LaMg2NbN4 in I-42m / r²SCAN / theoretical Kane energy of the transition across the least direct gap: 0.29 eV
3R-LaCuO2, temperature: 300 / Boltzmann equation in r²SCAN / mean lattice thermal conductivity at 300 K by the Boltzmann equation in r2SCAN: 14.98 W/(m K) / lattice thermal conductivity in its worst direction at 300 K by the Boltzmann equation in r2SCAN: 12.34 W/(m K) / ratio of the best direction's lattice thermal conductivity to the worst's at 300 K by the Boltzmann equation in r2SCAN: 1.64 / mean width of the phonons, as a share of their frequency, at 300 K by the Boltzmann equation in r2SCAN: 2.58 % / share of the lattice thermal conductivity that is tunnelling between modes at 300 K by the Boltzmann equation in r2SCAN: 0.99 %
SiB2S3 in R-3m / HSE / theoretical least direct gap: 0.32 eV
Sr2HfO4 in Pbca / r²SCAN / static permittivity: 25
AlGeO3 in P-31m / HSE / theoretical least direct gap: 5.04 eV
LiGaSn2N4 in I-42m, temperature: 300 / Boltzmann equation in PET-MAD, on a structure that the potential relaxed and DFT didn't / mean lattice thermal conductivity at 300 K by the Boltzmann equation in a learned potential: 45.81 W/(m K) / lattice thermal conductivity in its best direction at 300 K by the Boltzmann equation in a learned potential: 49.00 W/(m K) / lattice thermal conductivity in its worst direction at 300 K by the Boltzmann equation in a learned potential: 39.45 W/(m K) / ratio of the best direction's lattice thermal conductivity to the worst's at 300 K by the Boltzmann equation in a learned potential: 1.24 / mean lattice thermal conductivity with one isotope of each element at 300 K by the Boltzmann equation in a learned potential: 53.06 W/(m K) / share of the lattice thermal conductivity that is tunnelling between modes at 300 K by the Boltzmann equation in a learned potential: 0.27 %
MnPdO4 in P2/c / r²SCAN+U / volume: 10 Å³ per atom
Mg2AlO2(BO3) in Pbam / r²SCAN / bulk modulus: 182 GPa
ZrPd6In in Fm-3m / r²SCAN / volume: 16 Å³ per atom
Ga4Sb3As in I-42m / r²SCAN with the gap of HSE06, with independent particles / film's extinction coefficient k at 365 nm: 1.68 / film's refractive index n at 365 nm: 3.88
CdSb2 in P4_12_12 / r²SCAN+rVV10 / lattice thermal conductivity along a at 300 K by the Boltzmann equation in r2SCAN: 2.72 W/(m K) / lattice thermal conductivity along b at 300 K by the Boltzmann equation in r2SCAN: 2.72 W/(m K) / lattice thermal conductivity along c at 300 K by the Boltzmann equation in r2SCAN: 2.21 W/(m K) / free path beyond which half of the heat is carried at 300 K by the Boltzmann equation in r2SCAN: 140.3 nm / mean lattice thermal conductivity with one isotope of each element at 300 K by the Boltzmann equation in r2SCAN: 2.57 W/(m K) / share of the heat-carrying phonons' scattering that is by four-phonon collisions at 300 K by the Boltzmann equation in r2SCAN: 13.0 %
TaVO5 in P4/n / r²SCAN+U / shear modulus: 56 GPa / Young's modulus: 125 GPa
Sc4BiS2 in Cmcm / the Boltzmann equation for a metal (on r²SCAN's electron-phonon coupling, with PBEsol's spin-orbit correction) / mean free path of electrons at 300 K in r2SCAN, with any correction for spin-orbit coupling: 4.9 nm / phonon-limited resistivity at 300 K: 77.89 μΩ cm / resistivity at 300 K of a square wire 8 nm wide in r2SCAN, with any correction for spin-orbit coupling: 77.5 μΩ cm / Drude lifetime of the electrons at 300 K in r2SCAN, with any correction for spin-orbit coupling: 14.7 fs / ratio of the highest to the lowest resistivity by direction in r2SCAN, with any correction for spin-orbit coupling: 1.86 / phonon-limited resistivity at 300 K along the best direction in r2SCAN, with any correction for spin-orbit coupling: 58.97 μΩ cm
Be2Si2As3P in C2 / r²SCAN / volume: 18 Å³ per atom
Ni7O8 in C2/m / r²SCAN+U / largest atomic moment: 1.67 μB / magnetisation: 0.00 T / lead of parallel spins over the best other order: -79 meV per magnetic atom
BaCu14O8 in P3121, temperature: 300 / r²SCAN+U / lattice thermal conductivity in its best direction at 300 K by the Boltzmann equation in r2SCAN+U: 0.80 W/(m K) / mean lattice thermal conductivity with one isotope of each element at 300 K by the Boltzmann equation in r2SCAN+U: 0.64 W/(m K) / share of the heat-carrying phonons' scattering that is by four-phonon collisions at 300 K by the Boltzmann equation in r2SCAN+U: 19.3 % / free path beyond which half of the heat is carried at 300 K by the Boltzmann equation in r2SCAN+U: 2.6 nm / lattice thermal conductivity along a at 300 K by the Boltzmann equation in r2SCAN+U: 0.56 W/(m K) / lattice thermal conductivity along b at 300 K by the Boltzmann equation in r2SCAN+U: 0.56 W/(m K)
LiYSi in P6_3/mmc / GGA-PBEsol / volume: 19 Å³ per atom
CaY3O2N2 in R-3m / r²SCAN / shear modulus: 106 GPa / Young's modulus: 257 GPa
ScTi2B4C in P63/mmc / r²SCAN / plasma energy in r2SCAN: 4.16 eV / resistivity at 300 K of a square wire 8 nm wide in r2SCAN: 27.0 μΩ cm / phonon-limited resistivity at 77 K by Ziman's formula in r2SCAN: 0.25 μΩ cm / Drude lifetime of the electrons at 300 K: 26.6 fs / rise of the phonon-limited resistivity with temperature at 300 K in r2SCAN: 0.560 % per K / ratio of the highest to the lowest resistivity by direction in r2SCAN: 1.14
MgNiO2 in P4/mmm, temperature: 300 / HSE / share of the heat-carrying phonons' scattering that is by four-phonon collisions at 300 K by the Boltzmann equation in HSE06: 8.0 % / free path beyond which half of the heat is carried at 300 K by the Boltzmann equation in HSE06: 306.6 nm
Ba3CdCo2O6 in C2, bands: r2scan, kelvin: 600 / r²SCAN+DMFT on the frontier bands at 600 K, paramagnetic / paramagnet's gap by DMFT on the frontier bands: 2.3 eV / paramagnet's lasting local moment along one axis by DMFT on the frontier bands: 3 μB
LaBeB3O7 in Pc / r²SCAN, Reuss's bound at 300 K / Reuss bulk modulus at 300 K by r2SCAN: 167.8 GPa
TaRu3C in Pm-3m / Meep, on r²SCAN+rVV10 / wire-grid extinction ratio at 365 nm: 41.4 dB / wire-grid transmittance at 365 nm: 67 %
LaHS in P-6m2 / r²SCAN / shear modulus: 53 GPa / Young's modulus: 131 GPa